harmonic transition-state theory on optB88-vdW//rev-vdW-DF2 predicts that the reaction cyclo[C(CHC)CCHCHCH]* → cyclo[C(CHC)CCCHCH]* + H* on Ir(111) (remark: the same calculation in rev-vdW-DF2 missed its lab check on barriers) has a lg(k_fwd/s⁻¹) at 200 °C of 4.5, a lg(k_fwd/s⁻¹) at 300 °C of 6.3, a lg(k_fwd/s⁻¹) at 400 °C of 7.5 and a log₁₀(k_−1/s⁻¹), reverse step, per site with θ = 1 for each reacting adsorbate, T = 300 °C of 6.9.
r2SCAN+rVV10 predicts that orthorhombic Pca2₁ HfO2 with Zr on 50% of cation sites, the dopants ordered in consecutive neighbouring cation planes perpendicular to the polar phase's b axis (Hf16Zr16O64 supercell, cell shape and volume relaxed to zero stress) (remark: not checked against measurements) has a B_H of 221 GPa and a G_H of 116 GPa.
vdW-DF2 gives SiH(NMe2)3 adsorbed on bare θ-TaN(0001), ending in Ta (molecularly adsorbed at 1.12 per nm²) (remark: the surface is metastable, as it has a lower form; at best metastable, as a reacted form is lower in r2SCAN+rVV10) a shortest N-Ta bond length between adsorbate and surface of 2.38 Å.
HSE06//r2SCAN+rVV10 gives the reaction OH(surface) + HBr(g) → Br(surface) + H2O(g) on rearranged form of amorphous InGaZnO4 with OH, after replacing 0.9 OH per nm² by Br (1.16 nm² cell) (remark: not checked against measurements; one patch of a glass that a learned potential made) a coverage-averaged reaction energy, 0 → this coverage of -1.12 eV.
RPBE//rev-vdW-DF2 gives RuO(PhEt) adsorbed on Ru(10-15) (PhEt: ethylbenzene) (remark: the same calculation in rev-vdW-DF2 missed its lab check) a formation energy w.r.t. Ru(s) + CH4(g) + H2O(g) + H2(g) of 8.09 eV.
transition-state theory on HSE06-D3(BJ)//r2SCAN+rVV10 gives tetrakis(dimethylamido)hafnium adsorbed on a full inhibitor layer of (dimethylamino)trimethylsilane (bound by SiMe3(NMe2) + H* → SiC3H9* + C2H7N; 0.7 per nm²) on model SiOCH: methylated a-SiO2, 2.8 Si-CH3 nm⁻², 1.4 OH nm⁻² (1.45 nm² surface unit cell, gas-phase pressure of 10 Pa) (remark: not checked against measurements; one patch of a glass that a learned potential made; the slab may have a lower form; with estimated vibrations) a log10 θ_mol,eq (fractional, non-reactive) at 250 °C of -6.9.
ωB97X-D3(BJ) gives the gas-phase silylation ScCl3 + SiHCl3 → Sc(SiCl3)Cl2 + HCl a first reactant's reacting Sc–Cl bond length of 2.27 Å, a Sc–Cl Mayer bond order in the first reactant (reacting bond) of 1.09, a Hirshfeld atomic charge on scandium in reactant 1 of 0.70 e, a reacting H-Si bond distance in reactant 2 of 1.47 Å and a Mayer bond order of the reacting H-Si bond in the second reactant of 0.94.
r2SCAN meta-GGA predicts that Y at the Si position in 4H-CSi (Wyckoff 2a site, 4-fold coordinated by C, mean neighbour distance 1.88 Å) has a Bader charge of the Y atom in charge state +1 of 1.86 e, a Bader charge of the Y atom in charge state 0 of 1.83 e and a Bader charge of the Y atom in charge state -1 of 1.82 e.
ωB97M-V//r2SCAN+rVV10 predicts that the reaction Hf* + 4 F* + 2 Hhfac(g) → Hf vacancy + HfF2(hfac)2(g) + 2 HF(g) at a top Hf atom (originally bonded to 6 F) on a-HfOF2 (cell area 1.39 nm²) (remark: r2SCAN+rVV10 missed its lab check on which materials etch; one site of one small amorphous model) has an overall reaction energy per atom removed of 2.43 eV.
DFT (PBEsol) predicts that the band of the symmetric C-H stretch of CH3 bonded to Si (3 modes per cell) at the reacting site after the step O-H* + SiMe3(NMe2) → O-SiMe3* + HNMe2 on hydroxylated monoclinic HfO2(001), with 7.6 bridging OH per nm² (1.1 nm² cell) (remark: not checked against measurements; the product may have lower forms) has an I_IR per cell (E ⊥ surface) of 1.1 km/mol.
RPBE//rev-vdW-DF2 gives the reaction Al(N(CH3)2)Cl2* → Al(N(CH3)2)Cl* + Cl* on Al-terminated γ-TiAl(110) (remark: this method puts whole depositions too far uphill) a reaction energy for separately adsorbed reactants and products of 0.14 eV.
CCSD(T)//ωB97X-D3(BJ) predicts that the formation of the WFCl2⁺/F⁻ ion pair in electron collisions with free WF2Cl2 molecules (remark: not checked against measurements; a ground state's spin is unsure) has a thermodynamic threshold energy at 0 K of 9.92 eV.
HSE06 on r2SCAN geometries gives a Zn atom (neighbours O at 1.91, 2.01 and 2.05 Å; H at 1.67 Å; nearest metal Zn at 2.66 Å; 1.67 Å from the defect) at an O vacancy holding one H (charge -1; as H on metal; the missing O was bonded to 2 In and 2 Zn; nearest metals In at 1.3 Å, In at 1.7 Å, In at 2.8 Å, Zn at 3.8 Å and Ga at 3.8 Å) in amorphous indium gallium zinc oxide with an atomic ratio of In:Ga:Zn = 3:1:2 (remark: such values missed their lab check; a learned potential made the glass; metals trap two of the electrons, and in HSE06 such forms are almost never as stable as charge +1; the sign means little, as η is near 1) a ⁶⁷Zn C_Q of -22.3 MHz and an electric field gradient asymmetry parameter of 0.92.
PBE0-D4//rev-vdW-DF2 predicts that gaseous Al2I6 in the saturated vapor over solid Al2I6 (molecular crystal, space group P21/c, 2 formula units per primitive cell) (remark: the same calculation in rev-vdW-DF2 missed its lab check on differences between like compounds; melting and decomposition are ignored; a very soft mode may overstate the entropy and pressure) has an equilibrium mole fraction at the temperature corresponding to a vapor pressure of 1 mmHg of 0.86.
harmonic transition-state theory on r2SCAN+rVV10//rev-vdW-DF2 predicts that the reaction Mo(CH2CHCH2)Cp(CO)2* → Mo(cyclo[CCHCHCHCH])(CH2CHCH2)(CO)2* + H* on Mo(110) precovered with 4.6 H per nm² (A = 1.75 nm²) (remark: the same calculation in rev-vdW-DF2 missed its lab check on clean surfaces' barriers; the barrier may be far too high, as the path may not begin at the reactant's lowest pose; may be too fast, as any rise to the separated fragments isn't counted) has a log10 of the reactive sticking probability at 300 °C, assuming no blocking by the layer of 0.0.
r2SCAN+rVV10 gives one Fe atom on free-standing single-layer 1H-MoS2 with 3 vacant S columns around one ring (as-landed position, N_sheet = 75 with PBC) a top filled electronic level, measured from the vacuum level on the side where the atom sits of -5.64 eV and a lowest unoccupied eigenvalue aligned to the electrostatic vacuum potential on the atom's side of -5.17 eV.
r2SCAN meta-GGA gives an O atom (bonded to 2 Ga and 1 Zn; 3.67 Å from the defect) at interstitial H (charge +1; as a hydroxyl; nearest metals Ga at 2.4 Å, Zn at 2.5 Å, Ga at 2.7 Å, Ga at 2.8 Å and Zn at 2.8 Å) in amorphous Ga-Zn oxide (Ga:Zn = 2:1) (remark: not checked against measurements; a learned potential made the glass; without the cell's charged background, about 0.2 eV higher per unit of positive charge; with the core hole its sign may differ) an initial-state ΔBE(O 1s) vs. the O mean in the defect-free film of 0.47 eV and an initial-state O 1s core-level binding energy shift relative to the same atom in the defect-free structure of 0.24 eV.
r2SCAN + T-matrix and Boltzmann transport predicts that Cl on As's site in zinc-blende GaAs [F-43m] (neutral, Cl relaxed off the site, 1e20 defects/cm³) (remark: this method missed its lab check; rough, as an atom is too loosely held to be harmonic) has a lattice thermal conductivity κ_L at 300 K in the mass-only approximation for defect scattering of 39.1 W/m·K and a κ_L (300 K, defect IFC perturbation only) of 13.2 W/m·K.
ωB97M-V//ωB97X-D3(BJ) predicts that the gas-phase dissociation BH2(OEt)⁺ → BH2 + OEt⁺ (rearranged) (remark: not checked against measurements) has an E_diss at 0 K of 2.17 eV.
ωB97M-V/SMD//B3LYP-D4 gives the rupture of the Si–N linkage of SiF3-N(SiH3)2, a molecular model of silicon nitride, by HF together with HCl in aqueous medium (associative mechanism, 3 additional explicit waters, preformed etchant complex at 1 mol/L) (remark: this method missed its lab check) an electronic energy of INT3 (adduct) relative to the separated reactants of -105.8 kJ mol⁻¹, a ΔE_el(separated reactants → TS4, Si–N scission) of -75.1 kJ mol⁻¹ and a product complex (PC) electronic energy relative to infinitely separated reactants of -133.0 kJ mol⁻¹.
B2GP-PLYP-D3(BJ)//ωB97X-D3(BJ) predicts that the gas-phase dissociation Si(OtBu) → Si + OtBu (remark: not checked against measurements) has a BDE at 0 K of 4.64 eV.
B2GP-PLYP-D3(BJ)//ωB97X-D3(BJ) predicts that cleavage of the MoCl3(NH2)–Cl bond in gas-phase MoCl4(NH2) (remark: not checked against measurements) has a BDE at 0 K of 2.64 eV.
DFT (PBEsol) gives the non-close-packed step running along [11-2] on the (111) surface of NiSi2 (fluorite structure, unreconstructed, terrace ending in a whole Si-Ni-Si layer, one layer high, from the vicinal (132) surface with terraces 7.6 Å wide, third lowest-energy edge termination in PBEsol at midway chemical potentials, whose least coordinated atom is Ni with 4 neighbours, with 1 fewer Si atom per period than the crystal and its terraces would have, mean over the Ni atoms with 7 neighbours within 2.80 Å) an atomic shift from the bulk-truncated position perpendicular to the vicinal plane (positive toward the vacuum) of -0.05 Å, a mean bond strain with respect to the bulk crystal of -0.8 % and an ε_d − E_F (occupied states only) of -3.21 eV.
r2SCAN+rVV10 predicts that Cl2 adsorption on chlorinated rutile-phase TiO2(110) (2.6 Cl_t and 2.6 Cl_br per nm²) (molecularly adsorbed at 0.87 per nm²) has an E_def(surface) of 0.18 eV, a deformation energy of the adsorbate of 0.06 eV, an interaction energy (E_int) of the distorted fragments, adsorbate and surface of -1.10 eV, a nonlocal correlation contribution to the adsorption energy (dispersion) of -0.35 eV, a change in zero-point energy upon adsorption of 0.03 eV and a highest harmonic wavenumber of the adsorbate of 408 cm^-1.